Computed values

At the r2SCAN level, cubic ZrTiCr4 (space group F-43m) shows an unscreened free-electron (Drude) plasma energy of 1.88 eV, a lowest volume plasmon energy E_p of 9.48 eV, an absorptance averaged over the solar spectrum in the opaque limit of 39 %, a daylight transmittance of a 10 nm film of 16 % and a mean interband ε″ (800–2500 nm) of 50.
According to r2SCAN, Zr2Ni4InAl (space group P-3m1) has an unscreened free-electron (Drude) plasma energy of 4.34 eV, a smallest eigenvalue of the unscreened plasma frequency tensor of 3.85 eV, a lowest volume plasmon energy E_p of 14.22 eV, an absorptance averaged over the solar spectrum in the opaque limit of 48 %, a daylight transmittance of a 10 nm film of 27 % and an energy width ΔE of the hyperbolic window of 0.00 eV.
At the r2SCAN level, Sc6IrGa5 (space group Cmmm) shows an unscreened free-electron (Drude) plasma energy of 2.58 eV, a smallest eigenvalue of the unscreened plasma frequency tensor of 2.48 eV, a lowest volume plasmon energy E_p of 14.31 eV, a quasi-static Q_LSPR (−ε_1/ε_2) at 633 nm of 0.04, an absorptance averaged over the solar spectrum in the opaque limit of 42 % and a daylight transmittance of a 10 nm film of 22 %.
At the r2SCAN level, Ta3NiRu2 (space group Cmmm) shows an unscreened free-electron (Drude) plasma energy of 2.90 eV, a smallest eigenvalue of the unscreened plasma frequency tensor of 2.10 eV, a lowest volume plasmon energy E_p of 22.15 eV, an absorptance averaged over the solar spectrum in the opaque limit of 42 %, a daylight transmittance of a 10 nm film of 19 % and an energy width ΔE of the hyperbolic window of 0.00 eV.